Calculated properties

According to PBE+U, Eu3Ir4Sn4 [I-43m] has a formation enthalpy of -0.51 eV per atom.
At the MS2 level, Al5YN6 [P4/mmm] (remark: doubtful: it includes the strain energy of another functional's geometry) shows a formation enthalpy of -1.16 eV per atom.